First-principles data

Q: What does r2SCAN+U+rVV10 give for cubic copper(I) perrhenate (CuReO4) [Fd-3m]?
A: The G-modulus is 10 GPa and the Young's modulus is 29 GPa.

Task: estimate the r2SCAN+U+rVV10 result for triclinic C1 Fe1 O6 Te1 Tl1 [P1].
Answer: calculated band gap 2.33 eV

Q: What does DFT (r2SCAN) give for Ra3LaPd4 [P21/m]?
A: The ΔHf is -0.56 eV atom⁻¹.

Task: estimate the r2SCAN+rVV10 result for a (100)-oriented surface of tetragonal Nb3 O20 V5 [P4] (remark: from the mean of two faces 0.4 eV apart; a learned potential puts a cut that couldn't be used 0.43 J/m² lower).
Answer: ionization energy (IE) calculated with a semilocal XC functional 8.34 eV and χ (semilocal DFT) 6.52 eV

Task: estimate the DFT (r2SCAN) result for trigonal C6 Na1 Si1 Sr1 Zn1 [P3m1].
Answer: G-modulus 60 GPa and Young's modulus 148 GPa

Q: What does the study of doping limits (r2SCAN+rVV10, against HSE06's band edges) give for monoclinic zinc titanium nitride (ZnTiN2) [P2_1]?
A: The Fermi-level limit for hole doping, measured upward from the top of the valence band is 1.40 eV, the n-type doping limit (E_CBM − EF) is 0.97 eV and the lesser of the p-type doping limit above EV and the n-type doping limit below EC is 0.97 eV.

Task: estimate the DFT (r2SCAN) result for the (001) surface of Sr10GaGe5 [I422].
Answer: specific surface energy 0.63 J/m^2

Q: What does optB86b-vdW give for a (001)-oriented surface of tetragonal Bi1 Hg1 La1 [P4/nmm]?
A: The specific surface energy is 0.45 J/m^2.

Task: estimate the DFT (r2SCAN) result for the (101) surface of Cu2GeTeSe2 [Imm2].
Answer: specific surface energy 0.35 J/m^2

Task: estimate the r2SCAN+rVV10 result for trigonal In3 N2 Y9 [P-3m1].
Answer: elongation of the Wulff shape 1, flatness of the equilibrium crystal shape 1.08, area fraction of the dominant facet family in the Wulff shape 35 %, weighted surface energy of the Wulff shape 1.27 J/m^2, 5 nm particle formation energy -0.695 eV atom⁻¹ and sphericity of the Wulff shape 0.95

Task: estimate the r2SCAN+U result for triclinic Mg4 Ni1 O48 P16 V3 [P-1].
Answer: atomic volume 12.0 Å3/atom

Q: What does DFT (r2SCAN) give for a (100)-oriented surface of orthorhombic Hf1 Mo2 N4 [Pnnm]?
A: The specific surface energy is 2.52 J/m^2.

Task: estimate the DFT (r2SCAN) result for hexagonal C18 Cs1 Ga9 O6 Ta6 Ti24 [P-62m].
Answer: density 6.43 g/cc, formation energy ΔEcp relative to the most competing phases 35 meV/atom and density of states at the Fermi energy 0.29 per eV per atom

Q: What does DFT (r2SCAN) give for monoclinic Ba3 Bi1 Ge3 K1 O14 Zn2 [P2_1]?
A: The net magnetic moment μ is 0.00 Bohr magnetons per atom.

Task: estimate the the study of adsorption in BEEF-vdW (on RPBE's structures) result for the (120) surface of Ta2FeNiGe2 [Pmn21] (slab: large).
Answer: BEEF-vdW error estimate for E_ads(H) 0.06 eV

Q: What does DFT (r2SCAN) give for cubic Li3 Mn5 Pt4 Sn4 [P-43m]?
A: The net magnetic moment μ is 0.82 Bohr magnetons per atom.

Task: estimate the DFT (r2SCAN) result for Ag2TeO3 [P21/c].
Answer: density 7.09 g/cc, formation energy ΔEcp relative to the most competing phases 32 meV/atom and E_coh 3.39 eV atom⁻¹

Task: estimate the DFT (r2SCAN) result for a (11-23)-oriented surface of rhombohedral Al3 Hf2 Mn1 [R-3m].
Answer: specific surface energy 1.93 J/m^2

Task: estimate the DFT (r2SCAN) result for hexagonal Ir1 Ru3 [P6_3/mmc].
Answer: density 15.06 g/cc, formation energy ΔEcp relative to the most competing phases -10 meV/atom, E_coh 6.56 eV atom⁻¹ and density of states at the Fermi energy 0.74 per eV per atom

Task: estimate the DFT (r2SCAN) result for a (10-11)-oriented surface of rhombohedral Cu3 S3 Se1 Ta1 [R3m] (remark: may be polar).
Answer: specific surface energy 0.69 J/m^2

Task: estimate the DFT (r2SCAN) result for CoNiBeB [F-43m].
Answer: atomic volume 8.0 Å3/atom

Q: What does r2SCAN+rVV10 give for cubic Cs2 F6 Na1 Tl1 [Fm-3m]?
A: The bulk modulus B is 44 GPa.

Q: What does DFT (r2SCAN) give for rhombohedral As1 Ge3 Hf8 Pd1 Te8 [R-3m]?
A: The atomic volume is 24.9 Å3/atom.

Task: estimate the DFT (r2SCAN) result for HfNbC2 [P63/mmc].
Answer: atomic volume 11.8 Å3/atom

Task: estimate the G0W0 from r2SCAN result for hexagonal Li2 O6 Rb1 Sc3 [P6_3/mmc].
Answer: calculated G₀W₀ quasiparticle band gap 6.22 eV

Task: estimate the G0W0 from r2SCAN, before the exciton result for trigonal La1 O6 Sb1 Ti1 [P312].
Answer: calculated G0W0 band gap without excitonic effects 5.23 eV

Q: What does DFT (r2SCAN) give for cubic Al12 Ir13 Si16 [Pm-3m]?
A: The ΔHf is -0.65 eV atom⁻¹.

Q: What does hybrid DFT (HSE06) give for tetragonal Ga2 Ge1 S1 [I-42d]?
A: The calculated band gap is 1.57 eV.

Task: estimate the r2SCAN+rVV10 result for hexagonal Ga1 In3 N4 [P6_3mc].
Answer: net magnetic moment μ 0.00 Bohr magnetons per atom

Q: What does DFT (r2SCAN) give for NaMgScMoO6 [C2] (element: Li)?
A: The average binding energy of interstitial Li is 2.26 eV, the average Li insertion potential vs. Li metal is 2.26 V, the volume increase of the Li-filled structure relative to the unfilled host is -4.7 %, the moles of Li atoms taken up per mole of host formula units is 1 and the energy above competing phases after full Li insertion is 142 meV/atom.

Q: What does r2SCAN+U give for orthorhombic Cd1 Mn3 O8 Si2 [Pmn2_1]?
A: The atomic volume is 12.1 Å3/atom.

Q: What does DFT (r2SCAN) give for the (210) surface of Ba2IrTaO6 [Fm-3m]?
A: The specific surface energy is 1.49 J/m^2.